{"compound": "HfTaSi2C4", "space_group": "P3m1", "system": "N substituting for C (next to 3 Hf and 1 Ta), 25% N", "method": "r²SCAN+SOC", "average DOS within approximately ±0.4 eV of the Fermi level [states/eV per atom]": 0.227}
{"compound": "trigonal ordered SnS1.5Se0.5", "space_group": "P3m1", "system": "Bi_{Se} center (site 2 of 2), 25% Bi-doped", "method": "PBE0", "remark": "doubtful", "total spin moment per cell [μB]": 0.000, "highest spin moment of any atom [μB]": 0.000}
{"compound": "hexagonal PtCu3 (0001) surface", "space_group": "P6_3/mmc", "system": "10.6 Å slab", "method": "DFT-LDA", "remark": "doubtful: it includes the strain energy of another functional's geometry", "surface energy per unit area [J/m^2]": 1.85}
{"compound": "Hg2Zn3SeTe4", "space_group": "R3m", "system": "(11-20) surface, 8.7 Å film", "method": "GGA-PBEsol", "valence band maximum below the vacuum level [eV]": 5.18}
{"compound": "cubic Cr12Ir3Rh", "space_group": "Fm-3", "method": "r²SCAN", "volume per atom [Å^3/atom]": 12.2}
{"compound": "L12 FePd3", "space_group": "Pm-3m", "system": "Bi substituting for Fe, 1 in 8", "method": "GGA-PBEsol", "average DOS within approximately ±0.4 eV of the Fermi level [states/eV per atom]": 0.985, "spin polarisation near the Fermi level [%]": -46.85, "total spin moment per cell [μB]": 29.89, "highest spin moment of any atom [μB]": 3.324}
{"compound": "Ti4MoC4N", "space_group": "R-3m", "system": "Bi substituting for Mo, 1 in 4", "method": "GGA-PBEsol", "substitution energy [eV]": 7.82}
{"compound": "cubic Y6Al2C (111) surface", "space_group": "Fm-3m", "system": "11.1 Å slab", "method": "r²SCAN", "average nearest-neighbor distance [Å]": 2.605, "height difference between the highest and lowest nuclei in the film [Å]": 8.551, "minimum nearest-neighbour distance [Å]": 2.365}